Calculated properties

1. SiC(110) [F-43m] grown on rhombohedral Cr2O3(01-12): r²SCAN+rVV10 with HSE06 band edges barrier height for holes going from SiC to Cr2O3 1.79 eV, barrier height for electrons going from Cr2O3 to SiC -0.534 eV
2. kappa-phase Hf9W4B: PBEsol bulk modulus 160 GPa
3. film of tetragonal SrHBr(001) on rhombohedral Al4C3(0001): r²SCAN+rVV10 work of separation (WoS) 0.271 J/m2, shortest distance across the interface 3.19 Å, interface dipole potential -0.0930 eV
4. amorphous AlTaO4 deposited on GaN: r²SCAN with hybrid band edges (remark: a learned potential made the glass; this method failed a lab check: barrier for electrons) conduction band discontinuity (barrier for electrons) 1.95 eV
5. Al0.6875Ga0.3125P/Al0.375Ga0.625P grown on GaP(001): HSE06 + spin-orbit coupling barrier height for electrons going from Al0.6875Ga0.3125P to Al0.375Ga0.625P 0.194 eV, barrier height for holes going from Al0.6875Ga0.3125P to Al0.375Ga0.625P -0.182 eV, calculated band gap Eg of Al0.6875Ga0.3125P 2.20 eV, calculated band gap Eg of Al0.375Ga0.625P 2.21 eV
6. film of cubic CsPbCl3(100) on trigonal CaMg2Sb2(0001): r²SCAN+rVV10 work of separation (WoS) 0.680 J/m2, shortest distance across the interface 2.44 Å, interface dipole potential -0.181 eV
7. P-3m1 CaI2(0001) on R-3m CsICl2(12-32): r²SCAN+rVV10 with HSE06 band edges barrier height for holes going from CaI2 to CsICl2 -0.0544 eV, barrier height for electrons going from CsICl2 to CaI2 1.02 eV
8. monoclinic SrNb2O6(010) grown on cubic Ge(110): r²SCAN+rVV10 with HSE06 band edges barrier height for holes going from SrNb2O6 to Ge -4.37 eV, barrier height for electrons going from Ge to SrNb2O6 -0.535 eV